Computed values

The Sc_Si-Sc_Si associate in 4H-silicon carbide (4H polytype, charge -1, spin 1/2, on the quasi-cubic site of Si and the quasi-cubic site of Si, about C1 symmetry, nucleus: C with 4 Si at 1.87 to 1.90 Å, 2.85 Å from the atom with the most spin) was studied in DFT-HSE06, where its ¹³C hyperfine tensor eigenvalue with the smallest absolute value equals 8.32 MHz, its A(¹³C) principal value (second largest in magnitude) equals 8.38 MHz, its principal ¹³C hyperfine coupling constant of largest magnitude equals 29.9 MHz and its part of the ¹³C hyperfine constant a_iso due to core-electron spin polarization equals -7.69 MHz.